Calculated properties

At the DFT-HSE06 level, C [Fd-3m] shows a calculated VBM–CBM gap of 5.37 eV. In the lab, it shows a band gap of 5.5 eV (diamond, 300 K).
According to HSE12s, neutral vanadium on the P site in a sheet of VPO5 (vanadyl phosphate) (28-atom cell) has a calculated widest band gap in the vicinity of the Fermi level of 3.633 eV and a calculated ε(lowest unoccupied) − ε(highest occupied) of 3.633 eV.
At the WC level, V substituting for W in Sr2CoWO6 [P21/c] (1 in 4) (remark: doubtful) shows a calculated widest band gap in the vicinity of the Fermi level of 0.541 eV.
At the DFT-PBEsol level, a neutral La-on-Ba antisite in Ba2LaTaO6 [R-3] (30-atom cell) (remark: doubtful) shows a total magnetic moment per cell of 0.292 μ_B and a highest spin moment of any atom of 0.064 μ_B.
According to PET-MAD-S 1.6 (machine-learned potential), a neutral La vacancy defect (v(La)) in tetragonal LaTiSb2 [P4/nmm] (32-atom cell, from the pure elements) has a defect formation energy of 3.53 eV.
According to PET-OMat-S (machine-learned potential), a neutral Ru vacancy defect (v(Ru)) (next to 2 Co, 4 Ge, 4 Ru and 4 Si) in orthorhombic Ru3Co3Ge2Si4 [Amm2] (36-atom cell, from the pure elements) has a defect formation energy of 0.92 eV.
At the DFT-r2SCAN level, orthorhombic Ag2Au6Sn [Imm2] shows an enthalpy of formation of -0.03 eV atom⁻¹.
According to vdW-DF-cx, rhombohedral La4N2O [R-3m] has a D(E) averaged from about 0.2 eV below to about 0.2 eV above E_F of 0.619 states/eV per atom.
According to DFT-PBEsol, neutral Mo on the vanadium site (Mo(V)) in trigonal VMo3Ga2C2 [P3m1] (32-atom cell, from the pure elements) has a defect formation energy of 0.84 eV.
According to DFT-HSE06, a neutral Se interstitial (Se(i)) in alpha-BiSeO3Cl (24-atom cell) has a largest host-atom relaxation distance of 1.441 Å.
At the SevenNet-l3i5 (machine-learned potential) level, orthorhombic Hf2PdSi2 [Immm] shows an enthalpy of formation of -0.88 eV atom⁻¹.
At the HISS level, cubic CsVCl6 [F-43m] (remark: doubtful) shows a reciprocal of the direction-averaged inverse hole effective mass of 2.925 m_0.
According to r2SCAN+SOC, Pt3AuZn2 [P4/mmm] has a D(E) averaged from about 0.2 eV below to about 0.2 eV above E_F of 0.321 states/eV per atom.
According to r2SCAN+D4, a substitutional Cl impurity at the Si site (Cl(Si)) in cubic SiN2 [Pa-3] (1 in 16) has a calculated widest band gap in the vicinity of the Fermi level of 2.656 eV and a calculated ε(lowest unoccupied) − ε(highest occupied) of 0.269 eV.
At the r2SCAN+rVV10 level, the (100) surface of monoclinic BaPdO3 [C2/m] (14.6 Å film) shows an IP of 4.02 eV.
At the DFT-PBEsol level, a (100) film of Ti3PdAl2 (about 10 Å thick ({110} on the underlying tetragonal axes), with Zn for the outermost Al) shows a magnetization M of 0.24 μB per atom.
At the DFT-PBEsol level, a neutral Mo vacancy (next to 12 Fe, 3 Mo and 1 W) in WMo3Fe8 [P3m1] (36-atom cell, from the pure elements) (remark: doubtful) shows a defect formation energy of 3.79 eV.
At the PBEsol+DMFT level, a substitutional Hf impurity at the Zr site (Hf(Zr)) in rhombohedral CrZrCN [R3m] (25% Hf) (remark: not the ground state) shows a long-time d-shell moment in the paramagnet (maximum over sites) of 2.622 μ_B and a largest instantaneous d-shell magnetic moment of 2.974 μ_B.
According to PET-MAD-S 1.6 (machine-learned potential), the (001) surface of monoclinic Sn3AsTe2 [C2/m] (13.1 Å film) has a surface formation energy of 0.22 J m-2.
At the DFT-r2SCAN level, the (100) surface of monoclinic SnTe5 [P2/m] (11.0 Å film) shows an E_vac − E_F of 5.30 eV.
According to HISS, a sheet of NiO2 has a calculated widest band gap in the vicinity of the Fermi level of 3.918 eV and a calculated ε(lowest unoccupied) − ε(highest occupied) of 3.918 eV.
At the HSE06+D3(BJ) level, a two-dimensional (2D) nanosheet of trigonal InGeTe3 [P-31m] (4 layers) shows a calculated VBM–CBM gap of 1.19 eV.
According to vdW-DF2, the (11-20) surface of trigonal RbPtO6I [P312] (10.4 Å film) has an IP of 6.10 eV.
According to DFT-HSE06, monoclinic Li6Ac2As3P [Cm] has an average distance from P to its 4 nearest neighbors of 2.605 Å and an average distance from As to its 4 nearest neighbors of 2.637 Å.